DFT results

[r2SCAN+rVV10 shifted to the HSE06 gap] Bi2MoO4(TeO3)2 (space group C2/c): refractive index along the b axis at 589 nm = 2.38, n(589 nm) for E ⊥ bc = 2.43, n (E ∥ c, λ = 589 nm) = 2.49
[r2SCAN meta-GGA] La3Ni4Sn4 (space group Immm): plasma frequency = 2.97 eV, rms electron group velocity at EF = 3.22 ×10⁵ m/s, figure of merit ρ0λ = 19.3 ×10⁻¹⁶ Ω m², lowest plasma frequency ωp = 2.28 eV, maximum plasma energy ħω_p = 3.40 eV, resistivity–mean free path product along the best axis = 14.0 ×10⁻¹⁶ Ω m²
[r2SCAN meta-GGA] LuZn12 (space group I4/mmm): electric field gradient Vzz at Lu = 1.30 ×10²¹ V/m², ηQ(Lu) = 0.00, magnitude of the Lu quadrupole coupling constant = 110 MHz, highest pure quadrupole resonance frequency of lutetium = 23.5 MHz
[r2SCAN meta-GGA] PdPt3Ge4 (space group Pm): unscreened Drude plasma energy = 4.48 eV, minimum unscreened ħω_p over polarizations = 4.04 eV, lowest plasmon frequency = 18.31 eV, solar absorptance at zero transmittance = 45 %, daylight transmission at 10 nm thickness = 20 %, bandwidth of hyperbolic dispersion = 0.00 eV
[r2SCAN meta-GGA] CaMgAuGa (space group C2/m): orbital-resolved DOS at EF for Ca 3d (eV⁻¹ per Ca atom) = 0.41, orbital-resolved DOS at EF for Au 5d (eV⁻¹ per Au atom) = 0.060, orbital-resolved DOS at EF for Ga 4s (eV⁻¹ per Ga atom) = 0.040, orbital-resolved DOS at EF for Ga 4p (eV⁻¹ per Ga atom) = 0.48
[r2SCAN meta-GGA] BaLa2CdO5 (space group I4/mcm): cell volume per atom = 16.4 Å³/atom
[r2SCAN meta-GGA] LaZn2Al5 (space group Immm): shortest Zn–Al bond length = 2.51 Å, shortest La–Zn bond length = 3.20 Å
[HSE06 hybrid DFT] TlIrBr6 (space group C2/m): calculated minimum direct band gap = 1.72 eV, calculated band gap including spin-orbit coupling = 1.48 eV, calculated Eg^dir (with SOC) = 1.64 eV
[r2SCAN + spin-orbit coupling] AuScS2 (space group P2/c): spin-orbit-induced spin splitting in the valence band = 0.00 meV, spin-splitting parameter α of the valence band = 0.00 eV Å, spin-splitting energy ΔE (CB) = 0.00 meV, linear spin-splitting coefficient of the conduction band = 0.00 eV Å
[r2SCAN meta-GGA] TaNi6Ga (space group P-6m2): cell volume per atom = 11.5 Å³/atom
[r2SCAN meta-GGA] AgPuMo2O8 (space group I-4): magnetic moment per atom = 0.42 μ_B/atom
[r2SCAN meta-GGA] BaCuV2O7 (space group Pnma): single-crystal elastic constant C11 = 122 GPa, single-crystal elastic constant C12 = 35.1 GPa, single-crystal elastic constant C13 = 44.3 GPa, single-crystal elastic constant C22 = 176 GPa, single-crystal elastic constant C23 = 65.9 GPa, single-crystal elastic constant C33 = 179 GPa
[r2SCAN+U] ScTaVO6 (space group P42nm): average QTAIM charge of Sc = 2.14 e, average QTAIM charge of Ta = 3.05 e, average QTAIM charge of V = 2.27 e, average QTAIM charge of O = -1.24 e
[r2SCAN + spin-orbit coupling] K2CaSnTe4 (space group I-42m): valence-band split-off energy = 0.47 eV, spin-orbit-induced spin splitting in the valence band = 15 meV, spin-splitting energy ΔE (CB) = 0.00 meV
[r2SCAN meta-GGA] LaRhGa2 (space group Cmcm): shortest Rh–Ga bond length = 2.61 Å, shortest La–Rh bond length = 2.80 Å
[r2SCAN meta-GGA] Cs2TlCd2F7 (space group I4/mmm): in-plane (ab) hole effective mass = 1.5 mₑ
[r2SCAN meta-GGA] Ba4AlSn3 (space group Pmm2): compression modulus = 29 GPa
[r2SCAN meta-GGA] LaRhPdSn2 (space group P4/nmm): R at λ = 450 nm = 40 %, R at λ = 550 nm = 53 %, R at λ = 633 nm = 55 %, R at λ = 650 nm = 55 %
[r2SCAN + spin-orbit coupling] HPC-bismuth oxide: r2SCAN gap with SOC = 1.82 eV [observed: Bi2O3 (α, monoclinic, P21/c): band gap 2.85 eV]
[r2SCAN meta-GGA] Y5PdS4 (space group C2/m): average QTAIM charge of Y = 1.75 e, average QTAIM charge of Pd = -2.10 e, average QTAIM charge of S = -1.66 e
[r2SCAN meta-GGA] La2GaSi (space group Amm2): absorptive part ε2 of the interband dielectric function averaged from 800 to 2500 nm = 18
[r2SCAN+rVV10] Ag2CdSnS4 (space group Pmn21): Ag 4d electron count per atom (filled states) = 9.8, occupied Ag 4d band center relative to the valence band maximum = -3.05 eV, Cd 4d electron count per atom (filled states) = 10, occupied Cd 4d band center relative to the valence band maximum = -8.36 eV, Sn 5s electron count per atom (filled states) = 1.2, occupied Sn 5s band center relative to the valence band maximum = -8.94 eV
[r2SCAN meta-GGA] PdPt2AgB (space group P4/mmm): formation energy per atom = -0.17 eV atom⁻¹
[r2SCAN meta-GGA] Ca2Cu3P4 (space group Ibam): abs. cross section per particle volume (small sphere in water, 400–700 nm) = 10 μm²/μm³, abs. cross section per particle volume (small sphere in water, 700–1350 nm) = 9.0 μm²/μm³
[r2SCAN+U] Sr3Co2RuO9 (space group P1): magnetic moment per atom = 0.13 μ_B/atom
[r2SCAN+U] magnesium manganite (space group Cm): single-crystal elastic constant C46 = 22.7 GPa
[r2SCAN meta-GGA] Y3Ti2Al9 (space group Immm): resistivity × MFP, worst axis = 43.3 ×10⁻¹⁶ Ω m²
[r2SCAN+rVV10] SrAg2InSe4 (space group I-42m): electric field gradient Vzz at Ag = 11.3 ×10²¹ V/m², ηQ(Ag) = 0.00, electric field gradient Vzz at Sr = -2.78 ×10²¹ V/m², ηQ(Sr) = 0.00, magnitude of the Sr quadrupole coupling constant = 20.5 MHz, highest pure quadrupole resonance frequency of strontium = 3.42 MHz
[r2SCAN meta-GGA] Mg5In2Sn2 (space group C2/m): Sn 5p electron count per atom (filled states) = 3.7, occupied Sn 5p band centre relative to EF = -2.75 eV
[r2SCAN meta-GGA] TaCoIrPt (space group Pmmm): single-crystal elastic constant C11 = 403 GPa, single-crystal elastic constant C12 = 205 GPa, single-crystal elastic constant C13 = 205 GPa, single-crystal elastic constant C22 = 471 GPa, single-crystal elastic constant C23 = 188 GPa, single-crystal elastic constant C33 = 413 GPa
[r2SCAN+U] Sr2NiTeO6 (space group P21/c): O 2p electron count per atom (filled states) = 5.2, occupied O 2p band center relative to the valence band maximum = -2.10 eV
[r2SCAN+rVV10 shifted to the HSE06 gap] Ba4Ge2Te5Se3 (space group P1): refractive index at 589 nm in a direction 18° from the a axis = 2.74, refractive index for 589 nm light polarised at an angle of 24° to the b-axis = 2.92, n (E ∥ c, λ = 589 nm) = 3.16